DFT results

cubic MgNbCo2 [Fm-3m] by HISS => DOS within ~0.2 eV of E_F 0.427 states/eV per atom, degree of spin polarisation around E_F 5.67 %, largest on-site spin moment 1.753 μB
AuCu6Sn5 [P-6m2], neutral Cu vacancy (site 2 of 3), 36-atom cell by DFT (r2SCAN) => mean outward NN displacement Δr around the defect -0.056 Å, greatest distance moved by any host atom 0.112 Å
LaFe2Si, (11-20)-oriented slab, roughly 8 angstroms thick, using the ordered phase's crystallographic axes, outermost iron atoms replaced by osmium by HSE12s => DOS within ~0.2 eV of E_F 0.501 states/eV per atom, degree of spin polarisation around E_F -11.14 %, largest on-site spin moment 2.954 μB
monoclinic Pd5Au2Te [C2/m], Ag_{Pd} center (next to 8 Pd and 4 Te), 1 in every 20 substituted by DFT (PBEsol) => substitution energy 0.19 eV
orthorhombic La2Zn4Ga3Sn [C222], Zr_{La} center, 1 in every 6 substituted by SOGGA (remark: doubtful: it includes the strain energy of another functional's geometry) => substitution energy 2.01 eV
TiCo5 [Cm] by PET-OMat-S (machine-learned potential) => V/N 11.5 Å3/atom
Hf3PtS8, neutral V_{Hf} center (site 1 of 2) in a sheet, 36-atom cell, μ_i = μ_i(pure element) by DFT (PBEsol) => formation energy E_f 7.12 eV
Mg2VO4 [Fd-3m], Ti substituting for V, 1 in 4 by DFT (PBEsol) => a 8.340 Å, average nearest-neighbor distance at the 4-coordinate dopant site 1.836 Å, volume change per atom 0.466 %
vacancy-ordered double perovskite Rb2ZrCl6 [Fm-3m], (111) facet, 11.7 Å thick film by BEEF-vdW (remark: doubtful: it includes the strain energy of another functional's geometry) => surface energy per unit area 0.13 J/m²
monoclinic Co8Ni2Pt [C2/m] by PET-OMat-S (machine-learned potential) => enthalpy of formation -0.01 eV per atom
hexagonal Ta4GaC3 [P6_3/mmc] by hybrid DFT (HSE06) => single-crystal elastic constant C33 394.1 GPa, single-crystal elastic constant C44 189.8 GPa, Poisson's ratio (Hill) 0.242
tetragonal Co2NiAg [I4/mmm] by DFT (PBEsol) => lowest ω_opt(Γ) (< 0 if imaginary) 147.4 cm^-1
MgYPt2 [P4/mmm], (110) surface, 9.8 Å film by TM (remark: doubtful: it includes the strain energy of another functional's geometry) => surface energy per unit area 1.28 J/m²
tetragonal TiSn2O6 [P4_2/mnm], N_{O} center (site 2 of 2), 1 in every 24 substituted by DFT (PBEsol) => net spin magnetization integrated over the cell 1 μB, largest on-site spin moment 0.681 μB
Sr3Ca5 [Cmmm], Hf substituting for Ca (site 2 of 3), 1 in 20 by DFT (r2SCAN) => substitution energy 2.65 eV
tetragonal Y2RuIr3Ga4 [P-4m2], neutral Ir_{Ga} center (site 1 of 3), calculated in a cell of 30 atoms by r2SCAN+SOC => DOS within ~0.4 eV of E_F 0.550 states/eV per atom